DFT results

Calculations on La₁₃O₄₂OsTi₁₀ (R3) with r2SCAN+U yield a ρ_calc of 6.38 g/cm^3 and a decomposition energy ΔE_d (compound minus competing phases) of 29 meV/atom.
With r2SCAN+rVV10, we obtain for Sb₃Te₅ (C2/m) a ρ_calc of 6.34 g/cm^3, a decomposition energy ΔE_d (compound minus competing phases) of 6 meV/atom and a cohesive energy of 2.73 eV per atom.
With r2SCAN+rVV10, we obtain for Ni₃P₄W (Pca2₁) a ρ_calc of 7.81 g/cm^3, a decomposition energy ΔE_d (compound minus competing phases) of 66 meV/atom, a cohesive energy of 5.11 eV per atom and a total DOS at the Fermi energy of 0.33 per eV per atom.
Calculations on TiNF (P21/c) (no spin) with r²SCAN yield a ρ_calc of 3.93 g/cm^3 and a cohesive energy of 5.92 eV per atom.
With r2SCAN+rVV10, we obtain for SiS2 (P21/c) (no spin) a ρ_calc of 2.23 g/cm^3 and a cohesive energy of 4.41 eV per atom. When SiS2 (Ibam) is measured, the density is 2020 kg/m³ (298 K) and the cohesive energy is 4.21 eV per atom (heats of formation).
With r²SCAN, we obtain for C₄Cr₈GaLiMg₂ (Ama2) a ρ_calc of 5.03 g/cm^3, a decomposition energy ΔE_d (compound minus competing phases) of 120 meV/atom, a cohesive energy of 4.07 eV per atom and a total DOS at the Fermi energy of 0.27 per eV per atom.
Calculations on W6Ge (P4/nmm) with r²SCAN yield a ρ_calc of 17.32 g/cm^3, a decomposition energy ΔE_d (compound minus competing phases) of 92 meV/atom, a cohesive energy of 7.29 eV per atom and a total DOS at the Fermi energy of 0.43 per eV per atom.
With r²SCAN, we obtain for Mn₃TcTh₂ (R3̄m) a ρ_calc of 10.33 g/cm^3, a decomposition energy ΔE_d (compound minus competing phases) of 23 meV/atom, a cohesive energy of 4.71 eV per atom and a total DOS at the Fermi energy of 0.81 per eV per atom.
Calculations on InMgN₃Zr (P2₁/m) with r²SCAN yield a ρ_calc of 6.35 g/cm^3, a decomposition energy ΔE_d (compound minus competing phases) of 72 meV/atom and a cohesive energy of 5.06 eV per atom.
Calculations on H₈HfSc₃ (Pm3̄m) with r²SCAN yield a ρ_calc of 5.01 g/cm^3, a decomposition energy ΔE_d (compound minus competing phases) of 0 meV/atom, a cohesive energy of 3.81 eV per atom and a total DOS at the Fermi energy of 0.20 per eV per atom.
Calculations on CuHfO₃ (P1̄) with r²SCAN yield a ρ_calc of 8.63 g/cm^3 and a cohesive energy of 6.24 eV per atom.
Calculations on ZrRuP2 (Pbcm) with r2SCAN+rVV10 yield a ρ_calc of 6.57 g/cm^3, a decomposition energy ΔE_d (compound minus competing phases) of 165 meV/atom, a cohesive energy of 5.90 eV per atom and a total DOS at the Fermi energy of 0.48 per eV per atom.